Calculated properties

compound & case & functional & remark & result \\
\hline
gaseous mmp & name: 1-methoxy-2-methyl-2-propoxyl radical & ωB97M-V//ωB97X-D3(BJ) & - & weight of O-centered 2p orbitals in the vertical-ionization hole orbital 79 %; weight of C-centered 2p orbitals in the vertical-ionization hole orbital 14 %; RMS radius of the orbital vacated by vertical ionization 1.5 angstrom \\
gaseous Hf(OMe)4(NCMe) & name: (acetonitrile)tetramethoxohafnium & ωB97M-V//ωB97X-D3(BJ) & - & weight of O-centered 2p orbitals in the vertical-ionization hole orbital 79 %; weight of H-centered 1s orbitals in the vertical-ionization hole orbital 14 %; weight of C-centered 2p orbitals in the vertical-ionization hole orbital 5 %; RMS radius of the orbital vacated by vertical ionization 2.2 angstrom \\
gaseous O2CH & name: the neutral radical of the formato ligand & ωB97M-V//ωB97X-D3(BJ) & spin-contaminated & weight of O-centered 2p orbitals in the vertical-ionization hole orbital 81 %; weight of H-centered 1s orbitals in the vertical-ionization hole orbital 16 %; RMS radius of the orbital vacated by vertical ionization 1.2 angstrom \\
gaseous WO2Br2 & name: dibromodioxotungsten & ωB97M-V//ωB97X-D3(BJ) & - & weight of O-centered 2p orbitals in the vertical-ionization hole orbital 92 %; weight of Br-centered 4p orbitals in the vertical-ionization hole orbital 7 %; RMS radius of the orbital vacated by vertical ionization 1.7 angstrom \\
gaseous SrO & name: strontium monoxide & ωB97M-V//ωB97X-D3(BJ) & - & weight of O-centered 2p orbitals in the vertical-ionization hole orbital 83 %; proportion of the orbital vacated on vertical ionisation lying outside the occupied shells of the free atoms 12 %; RMS radius of the orbital vacated by vertical ionization 1.4 angstrom \\
gaseous FeO(OH) & name: hydroxooxoiron & ωB97M-V//ωB97X-D3(BJ) & a ground state's spin is unsure; spin-contaminated & weight of O-centered 2p orbitals in the vertical-ionization hole orbital 94 %; weight of Fe-centered 3d orbitals in the vertical-ionization hole orbital 5 %; RMS radius of the orbital vacated by vertical ionization 1.0 angstrom \\
gaseous ZnH(OtBu) & name: (tert-butoxo)hydridozinc & ωB97M-V//ωB97X-D3(BJ) & - & weight of O-centered 2p orbitals in the vertical-ionization hole orbital 72 %; weight of C-centered 2p orbitals in the vertical-ionization hole orbital 18 %; RMS radius of the orbital vacated by vertical ionization 1.4 angstrom \\
gaseous Li(dmae) & name: (2-dimethylaminoethoxo)lithium & ωB97M-V//ωB97X-D3(BJ) & - & weight of O-centered 2p orbitals in the vertical-ionization hole orbital 79 %; weight of H-centered 1s orbitals in the vertical-ionization hole orbital 15 %; RMS radius of the orbital vacated by vertical ionization 1.3 angstrom \\